Simulation summary

Experimentally, unstrained SiC (4H, P63mc) has a band gap of 3.3 eV (indirect). At the PBE0@PBE level, 4H-SiC (biaxial ε_∥ = +2%, (112̄0) plane) shows a calculated VBM–CBM gap of 3.6 eV.
According to GGA-PBEsol, lead hafnium tin oxide (Pb₂HfSnO₆) (No. 83) (biaxial ε_∥ = -1.5%, (001) plane) has a calculated VBM–CBM gap of 2.2 eV.